DFT results

diamond-cubic germanium (Fd-3m, no. 227), C interstitial defect, at the measured lattice, charge +1, spin 1/2, about C2v symmetry, nucleus: Ge with 1 C at 1.86 Å and 2 Ge at 2.39 Å, 1.86 Å from the atom with the most spin
functional: hybrid DFT (HSE06)
remark: the isotropic part lacks core polarization
a_iso(⁷³Ge): 15.3 MHz
anisotropic ⁷³Ge hyperfine coupling constant b (A∥ = a + 2b): 0.37 MHz